Computed values

DFT-HSE06 predicts that cuprite-type Ag2O (111) (5.4 Å film) has an electron affinity of 4.37 eV.
DFT-PBEsol gives ordered LiAl0.5Ga0.5Te2 (I-4, tetragonal) a bulk modulus of 30 GPa.
DFT-PBE predicts that Ti2ZrN3 (010) (Immm, orthorhombic) (6.6 Å film) has a work function of 2.67 eV.
vdW-DF-cx gives Ta2ZrC3 (10-10) (P-3m1, trigonal) (11.0 Å film) a density of states within about 0.2 eV of the Fermi level of 0.272 states/eV per atom.
In experiments on ZrO2 (phase not stated), the electron affinity is 2.5 eV. DFT-PBEsol gives monoclinic ZrO2 (010) (P21/c, monoclinic) (10.5 Å film) an electron affinity of 1.54 eV.
DFT-PBE predicts that Si8GeCSn6 (Amm2, orthorhombic) has a mean distance from C to its 4 nearest neighbours of 2.156 Å.
SevenNet-l3i5 (machine-learned potential) gives CrTiC2 (11-20) (R-3m, rhombohedral) (8.8 Å film) a surface energy of 2.48 J/m2.
DFT-PBE gives NbHfO4 (I41/amd, tetragonal) (remark: doubtful) a density of states within about 0.4 eV of the Fermi level of 0.621 states/eV per atom.
DFT-PBE predicts that a 2D form of HfSeS (P3m1, trigonal) (2 layers) has an electron affinity of 5.01 eV.
PBE+D3(BJ) gives Pb replacing In (Pb_In) (site 1 of 3) in ordered In0.75Ga0.25Se0.75S0.25 (P3m1, trigonal) (under +3% of biaxial strain in the (0001) plane (on the ordered crystal's own axes), 1 in 12) a substitution energy of 1.18 eV.
DFT-PBEsol gives AgMo (010) (P21/m, monoclinic) (12.3 Å film) a mean distance to the nearest neighbour of 2.539 Å, a distance between the film's outermost nuclei of 10.49 Å and a shortest distance between two atoms of 2.325 Å.
revPBE predicts that a 2D form of Sn3SiGeC3 (P3m1, trigonal) (1 layer) has a density of states at the Fermi level of 0.196 states/eV per atom.